DFT results

At the LDA level, a (11-20) slab of Si3CGe2 (P3m1, #156) (7.2 Å film) shows a work function of 4.88 eV. According to rev-vdW-DF2, a 2D sheet of CdI2-type FeBr2 (1 layer) has a work function of 5.41 eV. At the WC level, the (100) surface of PdNiSi2 (P21) (13.6 Å film) shows a work function of 4.83 eV. At the PBEsol level, a (110) slab of NbTi2N3 (I4/mmm, #139) (8.6 Å film) shows a work function of 2.99 eV. At the r2SCAN level, a (110) slab of chalcopyrite SnZnSb2 (6.7 Å film) shows a work function of 4.77 eV. At the r2SCAN level, a (001) slab of CuSe2 (Pa-3, #205) (12.1 Å film) shows a work function of 5.12 eV. At the LDA level, a film, in (100) orientation, of Cu2Sb (about 8 Å thick, with Ag for the outermost Cu) shows a work function of 4.80 eV. At the r2SCAN level, a (110) slab of CsCl-type AlRu (10.5 Å film) shows a work function of 4.77 eV.